First-principles data

At the harmonic transition-state theory on optB88-vdW//rev-vdW-DF2 level, the reaction tmm* + O* → CH2C(CH)CH2* + OH* on Mo(111) (tmm: trimethylenemethane) (remark: the same calculation in rev-vdW-DF2 missed its lab check on barriers) shows a log10 of the site-normalized forward rate constant in s⁻¹ at unit coverages, 200 °C of 0.6, a log10 of the site-normalized forward rate constant in s⁻¹ at unit coverages, 300 °C of 2.6, a log10 of the site-normalized forward rate constant in s⁻¹ at unit coverages, 400 °C of 4.1 and a log10 of the site-normalized backward rate constant in s⁻¹ at unit coverages, 300 °C of 8.6.
According to detailed balance with unit sticking on RPBE//rev-vdW-DF2, MoOBr2 adsorbed on the Si-terminated (112) surface of tetragonal MoSi2 (remark: the same calculation in rev-vdW-DF2 missed its lab check on binding energies; some starts fell apart, so it may be short-lived) has a log₁₀ of the desorption rate coefficient in s⁻¹ at 200 °C of -9.1, a log₁₀ of the desorption rate coefficient in s⁻¹ at 300 °C of -4.3 and a log₁₀ of the desorption rate coefficient in s⁻¹ at 400 °C of -0.9.
According to transition-state theory on rev-vdW-DF2//r²SCAN+rVV10, the reaction O-H* + Ru(tmm)(CO)3 → O-Ru(CO)3(tmm·H)* (Ru(tmm)(CO)3 = tricarbonyl(trimethylenemethane)ruthenium) on amorphous HfO2 surface with an OH density of 6.7 nm⁻² (1.19 nm² cell, gas at 10 Pa) (remark: this method missed its lab check on sticking probabilities; one patch of a glass that a learned potential made) has a k_B T² d ln k/dT for the reaction from the adsorbed state at 250 °C of 1.18 eV, a log10 of the first-order rate constant for reaction of the adsorbed species, in s⁻¹, at 250 °C of 0.0, a base-10 logarithm of the reverse rate coefficient in s⁻¹ at 250 °C of 4.4 and a log10(r_fwd / s⁻¹) per site at 250 °C, reverse reaction neglected of -7.3.
According to transition-state theory on RPBE with r²SCAN+rVV10's prefactor, a single Ru adatom on Cu(100) with a quarter monolayer of S (remark: not checked against measurements; functionals disagree on its spin; the added element's arrangement is assumed) has a rate constant k_hop(25 °C) per path, easiest direction of 9.9e-10 s⁻¹, a rate constant k_hop(100 °C) per path, easiest direction of 2.3e-05 s⁻¹, a rate constant k_hop(250 °C) per path, easiest direction of 2.2 s⁻¹ and a rate constant k_hop(400 °C) per path, easiest direction of 1300 s⁻¹.
At the rev-vdW-DF2 level, the reaction AlHF* → AlH* + F* on Al-terminated Al3Ta(110) shows a length of the breaking Al-F bond in the transition state of 2.50 Å, a transition-state imaginary-mode wavenumber with immobile slab atoms, sign dropped of 116 cm-1, a Bader charge on the adsorbate in the transition state (net) of -0.64 e and a zero-point vibrational energy correction to the forward reaction barrier of -0.03 eV.
At the ωB97M-V//ωB97X-D3(BJ) level, dissociative electron attachment to gas-phase ReF2 yielding F⁻ and ReF (remark: not checked against measurements; a ground state's spin is unsure) shows a thermochemical threshold at 0 K of 1.78 eV.
At the r²SCAN+rVV10 level, a superlattice of alternating rutile TiO2 and GeO2 layers in the (101) orientation (2 and 1 cation planes in turn, stress-free, space group P21/c) (remark: not checked against measurements) shows an O-projected weight of the valence band edge of 0.99, a fraction of Ti character at the bottom of the conduction band of 0.84, a fraction of O character at the bottom of the conduction band of 0.11 and a fraction of Ge character at the bottom of the conduction band of 0.05.
At the rev-vdW-DF2//r²SCAN+rVV10 level, the reaction HF(g) → HF(surface, split or whole) on AlN(10-10), with one F on each top Al and one H on each top N, after adsorbing 6.5 HF per nm² (0.93 nm² cell) (remark: not checked against measurements; a rebuilt layer, which a real surface needn't reach) shows a coverage-averaged reaction energy, 0 → this coverage of -1.15 eV and a mean energy change of the reaction on going from 4.3 nm⁻² to this coverage of -1.41 eV.
According to ωB97M-V/SMD//B3LYP-D4, the aqueous reaction in which the HO2⁻ anion oxidizes the silicon–tin bond of the SiGeSn model cluster SiH2(OH)-SnH3 (3 further explicit waters, etchant at 1 mol/L, multistep oxidation) (remark: this method missed its lab check) has an E_elec(PC) rel. to isolated reactants of -516.3 kJ/mol.
At the PBEsol on HSE06 geometries level, an arsenic-for-nitrogen substitution in GaN (gallium nitride) (charge +1, spin 1/2, about C1 symmetry, nucleus: Ga with 4 N at 1.96 to 1.97 Å, 3.27 Å from the atom with the most spin) (remark: the isotropic part lacks core polarization) shows a ⁶⁹Ga isotropic hyperfine coupling of -13.6 MHz and a b(⁶⁹Ga) (axial hf term, A∥ = a + 2b) of 1.41 MHz.
At the scalar-relativistic MP2 level, an isolated pair of neutral Ti and Cs atoms (lowest electronic state found, spin-unrestricted) (remark: unlike r2SCAN's) shows a N↑ − N↓ at 0.4 Å separation of 3, a N↑ − N↓ at 1.5 Å separation of 3 and a N↑ − N↓ at 1.6 Å separation of 5.
According to PBE0-D3(BJ)//ωB97X-D3(BJ), AlH⁻ formation from gaseous AlH(OH2) by electron-induced dipolar dissociation with loss of H2O⁺ (remark: not checked against measurements; a structure keeps a stray imaginary mode) has a thermochemical threshold at 0 K of 12.48 eV.
According to r²SCAN ΔSCF, a defect pair of a fluorine-for-carbon substitution and a nitrogen-for-carbon substitution in 4H-silicon carbide (P6_3mc, #186) (4H polytype, charge 0, on the C site with 4 Si at 1.89 Å and the C site with 4 Si at 1.88 to 1.90 Å, atom: F with 2 Si at 1.64 to 1.98 Å, part of the defect) (remark: such values missed their lab check, which had only other elements) has a ΔE_B(F 1s) relative to F_C (q = +1) of -1.09 eV, an initial-state contribution to the F 1s core-level shift relative to substitutional F on the C site in charge state +1 of -1.15 eV and a final-state contribution to the F 1s core-level shift relative to F on the C site in charge state +1 of 0.06 eV.
According to r2SCAN meta-GGA, interstitial hydrogen in zinc blende GeSi (F-43m, #216) (an ordered alloy, charge -1, C3v symmetry) has a length of the H–Si bond at the defect center in a supercell of 64 lattice sites with single-k-point sampling of 1.588 Å and a total spin moment m_spin of 0 Bohr magnetons.
At the r²SCAN-D4/SMD//B3LYP-D4 level, the wet-etch step in which aqueous F⁻ together with NH4⁺ breaks the Si-O bond of SiF3-OSi(OH)3 (cluster model for SiO2) (3 further explicit waters, etchant at 1 mol/L, its parts already together, associative path) (remark: this method missed its lab check) shows a Δ‡G at 25 °C (greatest increase from the reactants or any preceding local minimum) of 31.3 kJ/mol and a log₁₀(k_TST/s⁻¹) per bond (25 °C, [preassociated etchant] = 1 M) of 7.3.
According to DFT (PBEsol), perovskite SrTiO3:La,Al (1 La_Sr + 1 Al_Ti per 4 f.u.) (lowest arrangement found, (001) film at -2% biaxial strain, space group P2, pseudocubic axes a ≤ b) (remark: not checked against measurements; for one orientation of the dopants; omits the quantum motion that keeps real SrTiO3 non-polar; includes local shifts around the defects) has a mean polar off-centring of titanium along the a axis of 0.000 Å, a b component of the average Ti polar displacement of 0.000 Å, a site-averaged Ti polar displacement δ_c of 0.006 Å and an ionic polarisation using formal charges of 0.4 μC/cm2.